When a H substitutional on O (H_O) (site 2 of 4) in Ru2CaSrO6 [Amm2] (substitution level 1/18) is calculated with HSE06 hybrid DFT, the density of electronic states g(E) within roughly 0.4 eV on either side of the Fermi level is 0.277 states/eV per atom. We ran rev-vdW-DF2 on a neutral missing Ag atom (V_Ag) (next to 9 Ag and 3 Cu) in Cu3Ag4 [R-3m] (periodic cell with 28 atoms) and found that its density of electronic states g(E) within roughly 0.4 eV on either side of the Fermi level is 0.284 states/eV per atom. When Al substituting for Si (site 2 of 3) in Mg9Si5 [P63/m] (1 in 10) is calculated with HSE06 hybrid DFT, the density of electronic states g(E) within roughly 0.4 eV on either side of the Fermi level is 0.164 states/eV per atom. When Ga2Au2YBa7 [Imma] (distant pair) is calculated with r²SCAN+SOC, the density of electronic states g(E) within roughly 0.4 eV on either side of the Fermi level is 0.894 states/eV per atom. We ran r2SCAN meta-GGA on CuCo8Hf3 [R3m] and found that its density of electronic states g(E) within roughly 0.4 eV on either side of the Fermi level is 0.851 states/eV per atom, its spin polarization P close to the Fermi level is -48.14 % and its largest single-site spin moment (m_max) is 1.670 μB. We ran HSE12s on a neutral Se-on-Mo antisite (site 2 of 2) in NbWMo2Se8 [Cm] (24-atom cell) and found that its density of electronic states g(E) within roughly 0.4 eV on either side of the Fermi level is 0.318 states/eV per atom. We ran DFT (PBEsol) on a neutral P antisite on the Pd site (P_Pd) in Pd4LaP2 [P4_2/mnm] (periodic cell with 28 atoms) and found that its density of electronic states g(E) within roughly 0.4 eV on either side of the Fermi level is 0.553 states/eV per atom. We ran DFT-LDA on a neutral O interstitial defect (O_i) in AgLa2Si3 [P-6m2] (periodic cell with 24 atoms) and found that its density of electronic states g(E) within roughly 0.4 eV on either side of the Fermi level is 0.526 states/eV per atom. When a Mn substitutional on Zr (Mn_Zr) (site 1 of 3) in NbZr6C7 [R-3m] (substitution level 1/18) is calculated with r2SCAN meta-GGA, the density of electronic states g(E) within roughly 0.4 eV on either side of the Fermi level is 0.198 states/eV per atom, the spin polarization P close to the Fermi level is 1.46 %, the M_tot per cell is 2.798 μB and the largest single-site spin moment (m_max) is 3.015 μB. We ran r2SCAN meta-GGA on a P substitutional on S (P_S) in PdAsS [P2_13] (substitution level 1/8) and found that its density of electronic states g(E) within roughly 0.4 eV on either side of the Fermi level is 0.412 states/eV per atom. We ran HSE06 hybrid DFT on spinel Ti2MgO4 and found that its density of electronic states g(E) within roughly 0.4 eV on either side of the Fermi level is 0.054 states/eV per atom, its spin polarization P close to the Fermi level is 99.98 % and its largest single-site spin moment (m_max) is 0.797 μB. We ran mBEEF on a Zr substitutional on Y (Zr_Y) in ScY3Ca4Te8 [R-3m] (substitution level 1/6) and found that its density of electronic states g(E) within roughly 0.4 eV on either side of the Fermi level is 0.429 states/eV per atom.